Simulation summary

Task: estimate the r²SCAN result for an O atom (neighbours Ga at 1.84 Å (which has 3 O), Zn at 1.90 Å (4 O), Zn at 1.94 Å (4 O); 5.69 Å from the defect) at an O vacancy holding one H (charge 0; as H on metal; the missing O was bonded to 1 Ga and 3 Zn; nearest metals Zn at 1.7 Å, Zn at 2.0 Å, Ga at 2.2 Å, Zn at 2.3 Å and Ga at 3.3 Å) in amorphous GaZnO_x (Ga/Zn = 1/1) (remark: a learned potential made the glass; this form is never the stable one in HSE06).
Answer: integrated s spin density within the atom's PAW sphere 0.006 electrons and p-orbital spin population in the atom's PAW sphere 0.054 electrons

Q: What does LAK on r2SCAN geometries give for an In atom (neighbours O at 2.05, 2.09, 2.13, 2.31 and 2.45 Å; nearest metal Zn at 2.96 Å; 5.03 Å from the defect) at an O vacancy (charge +1; the missing O was bonded to 2 In and 2 Zn; nearest metals In at 1.8 Å, Zn at 2.3 Å, In at 2.6 Å, Zn at 3.2 Å and Zn at 3.3 Å) in amorphous InZnO_x (In/Zn = 1/3) (remark: a learned potential made the glass; it may ionize in a larger cell; this form is never the stable one in HSE06)?
A: The integrated s spin density within the atom's PAW sphere is 0.002 electrons, the p-orbital spin population in the atom's PAW sphere is 0.001 electrons and the local d spin magnetization in the PAW sphere is 0.001 electrons.

Q: What does HSE06 on r2SCAN geometries give for an O atom (neighbours Zn at 1.95 Å (which has 4 O), In at 2.17 Å (5 O), In at 2.23 Å (6 O), In at 2.23 Å (4 O); 3.13 Å from the defect) at an O vacancy holding one H (charge 0; as H on metal; the missing O was bonded to 2 In and 1 Zn; nearest metals Zn at 1.8 Å, In at 2.1 Å, In at 2.4 Å, Zn at 2.9 Å and Ga at 3.6 Å) in amorphous In-Ga-Zn-O (In:Ga:Zn = 2:1:2) (remark: a learned potential made the glass; this form is never the stable one in HSE06)?
A: The integrated s spin density within the atom's PAW sphere is 0.006 electrons and the p-orbital spin population in the atom's PAW sphere is 0.060 electrons.

Q: What does LAK on r2SCAN geometries give for an In atom (neighbours O at 2.08, 2.10, 2.12 and 2.14 Å; nearest metal Ga at 2.99 Å; 1.84 Å from the defect) at an O vacancy holding one H (charge 0; as H on metal; the missing O was bonded to 3 In and 1 Zn; nearest metals Ga at 1.7 Å, In at 1.8 Å, In at 2.3 Å, Zn at 2.9 Å and In at 3.6 Å) in amorphous In-Ga-Zn-O (In:Ga:Zn = 2:1:1) (remark: a learned potential made the glass; this form is never the stable one in HSE06)?
A: The integrated s spin density within the atom's PAW sphere is 0.016 electrons, the p-orbital spin population in the atom's PAW sphere is 0.018 electrons and the local d spin magnetization in the PAW sphere is 0.010 electrons.

Task: estimate the LAK on r2SCAN geometries result for a Zn atom (neighbours O at 1.91, 1.92 and 1.98 Å; H at 1.75 Å; nearest metal Zn at 3.09 Å; 1.75 Å from the defect) at interstitial H (charge 0; as H on metal; nearest metals Zn at 1.7 Å, Zn at 1.8 Å, Ga at 3.1 Å, Zn at 3.4 Å and Ga at 3.6 Å) in InGaZnO$_4$ in a low-density amorphous state at 5.53 g/cm³ (remark: a learned potential made the glass; the structure isn't a minimum in HSE06; this form is never the stable one in HSE06).
Answer: integrated s spin density within the atom's PAW sphere -0.005 electrons, p-orbital spin population in the atom's PAW sphere 0.019 electrons and local d spin magnetization in the PAW sphere 0.054 electrons

Task: estimate the r²SCAN result for a Ga atom (neighbours O at 1.82, 1.85, 1.94 and 1.94 Å; nearest metal Zn at 2.94 Å; 7.2 Å from the defect) at an O vacancy (charge +1; the missing O was bonded to 2 Ga and 1 Zn; nearest metals Zn at 2.0 Å, Ga at 2.3 Å, Ga at 2.4 Å, Ga at 3.0 Å and In at 3.4 Å) in amorphous In-Ga-Zn-O (In:Ga:Zn = 1:3:2) (remark: a learned potential made the glass; this form is never the stable one in HSE06).
Answer: integrated s spin density within the atom's PAW sphere 0.003 electrons, p-orbital spin population in the atom's PAW sphere 0.002 electrons and local d spin magnetization in the PAW sphere 0.001 electrons

Q: What does LAK on r2SCAN geometries give for an In atom (neighbours O at 2.00, 2.12, 2.16 and 2.19 Å; nearest metal Ga at 2.83 Å; 1.94 Å from the defect) at an O vacancy (charge +1; the missing O was bonded to 3 In and 1 Ga; nearest metals Ga at 1.5 Å, In at 1.9 Å, In at 2.3 Å, In at 2.9 Å and Ga at 3.7 Å) in amorphous In-Ga-Zn-O (In:Ga:Zn = 3:2:1) (remark: a learned potential made the glass; this form is never the stable one in HSE06)?
A: The integrated s spin density within the atom's PAW sphere is 0.026 electrons, the p-orbital spin population in the atom's PAW sphere is 0.047 electrons and the local d spin magnetization in the PAW sphere is 0.015 electrons.

Q: What does r²SCAN give for an In atom (neighbours O at 2.09, 2.14, 2.20, 2.24, 2.24 and 2.34 Å; nearest metal Ga at 2.95 Å; 4.74 Å from the defect) at an O vacancy (charge +1; the missing O was bonded to 1 In, 1 Ga and 1 Zn; nearest metals Ga at 1.9 Å, Zn at 2.0 Å, In at 2.6 Å, In at 3.1 Å and Ga at 3.4 Å) in amorphous In-Ga-Zn-O (In:Ga:Zn = 1:2:1) (remark: a learned potential made the glass; this form is never the stable one in HSE06)?
A: The integrated s spin density within the atom's PAW sphere is 0.005 electrons, the p-orbital spin population in the atom's PAW sphere is 0.002 electrons and the local d spin magnetization in the PAW sphere is 0.000 electrons.

Q: What does LAK on r2SCAN geometries give for an O atom (neighbours Zn at 1.89 Å (which has 3 O), Zn at 1.95 Å (4 O), In at 2.14 Å (5 O); 3.33 Å from the defect) at an O vacancy (charge +1; the missing O was bonded to 1 In, 1 Ga and 2 Zn; nearest metals Zn at 1.8 Å, Zn at 2.1 Å, In at 2.1 Å, Ga at 2.4 Å and Zn at 3.5 Å) in amorphous In-Ga-Zn-O (In:Ga:Zn = 1:1:2) (remark: a learned potential made the glass; it may ionize in a larger cell; this form is never the stable one in HSE06)?
A: The integrated s spin density within the atom's PAW sphere is 0.005 electrons and the p-orbital spin population in the atom's PAW sphere is 0.050 electrons.

Task: estimate the LAK on r2SCAN geometries result for an O atom (neighbours Zn at 1.91 Å (which has 4 O), Zn at 1.97 Å (4 O), In at 2.15 Å (5 O), In at 2.36 Å (6 O); 2.5 Å from the defect) at an O vacancy holding one H (charge 0; as H on metal; the missing O was bonded to 1 In, 1 Ga and 2 Zn; nearest metals In at 1.7 Å, In at 2.2 Å, In at 2.3 Å, Zn at 2.9 Å and Ga at 3.4 Å) in amorphous In-Ga-Zn-O (In:Ga:Zn = 4:2:3) (remark: a learned potential made the glass; this form is never the stable one in HSE06).
Answer: integrated s spin density within the atom's PAW sphere 0.003 electrons and p-orbital spin population in the atom's PAW sphere 0.042 electrons

Q: What does HSE06 on r2SCAN geometries give for an H atom (neighbours Zn at 1.71 Å (which has 3 O), Zn at 1.72 Å (3 O); nearest O at 2.60 and 2.62 Å) at an O vacancy holding one H (charge 0; as H on metal; the missing O was bonded to 1 Ga and 3 Zn; nearest metals Ga at 1.7 Å, Zn at 2.0 Å, Zn at 2.0 Å, Zn at 2.2 Å and Zn at 3.1 Å) in amorphous GaZnO_x (Ga/Zn = 1/5) (remark: a learned potential made the glass; this form is never the stable one in HSE06)?
A: The integrated s spin density within the atom's PAW sphere is 0.020 electrons.

Q: What does r²SCAN give for an O atom (neighbours In at 2.16 Å (which has 6 O), In at 2.17 Å (5 O), In at 2.30 Å (5 O), In at 2.34 Å (6 O); 3.08 Å from the defect) at an O vacancy (charge +1; the missing O was bonded to 1 In and 2 Zn; nearest metals Zn at 1.8 Å, In at 2.0 Å, Zn at 2.3 Å, In at 3.1 Å and In at 3.6 Å) in amorphous InZnO_x (In/Zn = 5/1) (remark: a learned potential made the glass; it may ionize in a larger cell; this form is never the stable one in HSE06)?
A: The integrated s spin density within the atom's PAW sphere is 0.006 electrons and the p-orbital spin population in the atom's PAW sphere is 0.039 electrons.

Q: What does r²SCAN give for a Ga atom (neighbours O at 1.83, 1.86, 1.87, 1.94 and 2.13 Å; nearest metal Ga at 2.91 Å; 5.11 Å from the defect) at an O vacancy (charge +1; the missing O was bonded to 3 Ga; nearest metals Ga at 1.9 Å, Ga at 2.1 Å, Ga at 2.4 Å, Ga at 2.4 Å and Ga at 3.2 Å) in amorphous GaZnO_x (Ga/Zn = 5/1) (remark: a learned potential made the glass; this form is never the stable one in HSE06)?
A: The integrated s spin density within the atom's PAW sphere is 0.002 electrons, the p-orbital spin population in the atom's PAW sphere is 0.001 electrons and the local d spin magnetization in the PAW sphere is 0.001 electrons.

Task: estimate the LAK on r2SCAN geometries result for an O atom (neighbours Ga at 1.88 Å (which has 4 O), Zn at 1.93 Å (4 O), Zn at 1.95 Å (4 O), In at 2.63 Å (4 O); 3.05 Å from the defect) at an O vacancy (charge +1; the missing O was bonded to 1 In and 2 Zn; nearest metals In at 2.0 Å, Zn at 2.5 Å, Zn at 2.9 Å, Zn at 2.9 Å and Zn at 3.0 Å) in amorphous In-Ga-Zn-O (In:Ga:Zn = 1:3:6) (remark: a learned potential made the glass; it may ionize in a larger cell; this form is never the stable one in HSE06).
Answer: integrated s spin density within the atom's PAW sphere 0.008 electrons and p-orbital spin population in the atom's PAW sphere 0.041 electrons

Task: estimate the LAK on r2SCAN geometries result for an O atom (neighbours Ga at 1.80 Å (which has 3 O), Ga at 1.86 Å (4 O), In at 2.60 Å (6 O); 2.96 Å from the defect) at an O vacancy (charge +1; the missing O was bonded to 1 In and 2 Ga; nearest metals Ga at 1.8 Å, Ga at 1.9 Å, In at 2.2 Å, Ga at 3.0 Å and Ga at 3.2 Å) in amorphous In-Ga-Zn oxide (In:Ga:Zn = 1:4:1) (remark: a learned potential made the glass; this form is never the stable one in HSE06).
Answer: integrated s spin density within the atom's PAW sphere 0.004 electrons and p-orbital spin population in the atom's PAW sphere 0.070 electrons

Task: estimate the HSE06 on r2SCAN geometries result for an O atom (neighbours Ga at 1.84 Å (which has 4 O), Ga at 1.88 Å (4 O), Ga at 2.04 Å (4 O); 2.99 Å from the defect) at an O vacancy holding one H (charge 0; as H on metal; the missing O was bonded to 3 Ga; nearest metals Ga at 1.8 Å, Ga at 1.9 Å, Ga at 2.1 Å, Ga at 3.1 Å and Ga at 3.3 Å) in amorphous Ga$_2$O$_3$ (remark: a learned potential made the glass; this form is never the stable one in HSE06).
Answer: integrated s spin density within the atom's PAW sphere 0.015 electrons and p-orbital spin population in the atom's PAW sphere 0.069 electrons